Computed values

MgCdZn3S5 [R3m], (11-20) surface, 5.8 Å film; PBEsol; ionization energy 6.07 eV